{"compound": "Ta4ReWCr2", "space_group": "Pmm2", "method": "PBEsol", "V/N [Å³/atom]": 15.3}
{"compound": "GaInZnCu₄Mn", "space_group": "#123", "system": "1/1 SL", "method": "AM05", "near-Fermi-level density of states (DOS, window half-width ≈ 0.4 eV) [states/eV per atom]": 0.366, "spin polarization P close to the Fermi level [%]": -18.79, "largest atomic spin magnetic moment [μ_B]": 3.265}
{"compound": "Cu2AlGaTe4", "space_group": "I-4", "system": "1 + 1 superlattice", "method": "PBEsol", "V/N [Å³/atom]": 26.8}
{"compound": "Ni₄Fe", "space_group": "#87", "method": "MEAM (force field)", "incompressibility [GPa]": 181}
{"compound": "SnAt₂", "system": "two-dimensional (2D) nanosheet, bilayer, one layer rotated by 180°, At directly above At", "method": "LDA+SOC", "VBM depth below vacuum [eV]": 5.03}
{"compound": "GaAlCu₂O₄", "space_group": "#10", "system": "1/1 SL", "method": "PBEsol", "Voigt–Reuss–Hill shear modulus [GPa]": 71.96, "polycrystalline Young's modulus (Hill) [GPa]": 189.8, "ν_VRH": 0.319, "polycrystalline P-wave velocity [km/s]": 6.865, "polycrystalline transverse sound velocity [km/s]": 3.540, "Debye temperature derived from elastic moduli [K]": 540.6}
{"compound": "HfCo₂SiGe", "space_group": "#123", "system": "2/2 SL", "method": "r²SCAN", "near-Fermi-level density of states (DOS, window half-width ≈ 0.4 eV) [states/eV per atom]": 0.540}
{"compound": "SnGeSi6", "space_group": "I-4", "system": "3 + 3 superlattice", "method": "r²SCAN", "V/N [Å³/atom]": 22.0}
{"compound": "galena (lead sulfide)", "measured": "band gap = 0.41 eV (bulk)", "method": "r2SCAN+rVV10", "calculated electronic band gap [eV]": 0.59}
{"compound": "Li₂Eu₂Te₂HF", "space_group": "#11", "system": "2/2 SL", "method": "r²SCAN", "Debye temperature derived from elastic moduli [K]": 253.5}
{"compound": "V₅Nb₅Ta₂", "space_group": "#13", "system": "2/2 SL", "method": "PET-OMat-S (machine-learned potential)", "formation energy per atom [eV per atom]": 0.05}
{"compound": "MgPbSeTe", "space_group": "#186", "method": "r²SCAN", "hole effective mass (harmonic mean over directions) [m₀]": 0.587}
{"compound": "NiCoW₂", "space_group": "#139", "method": "r²SCAN", "magnetic moment per atom [μ_B/atom]": 0.27}
{"compound": "InAlPd₆", "space_group": "#225", "system": "1/1 SL", "method": "r²SCAN", "formation energy per atom [eV per atom]": -0.53}
{"compound": "AlPd₂Ti", "space_group": "#194", "method": "LDA", "remark": "doubtful: it includes the strain energy of another functional's geometry", "formation energy per atom [eV per atom]": -0.70}
{"compound": "AgCuBa₂Sb₂", "space_group": "#187", "system": "1/1 SL", "method": "revPBE0", "calculated electronic band gap [eV]": 1.16}